Compound	Space group	Case	Theory	Remark	Substitution energy [eV]
Be1 Te2 Zn1	#122	Ga_Zn, 1 out of 8	r²SCAN+D4	-	1.38
SrCuO2	Cmcm	Al substituting for Cu, 1 in 8	r²SCAN+rVV10	doubtful: it includes the strain energy of another functional's geometry	-3.87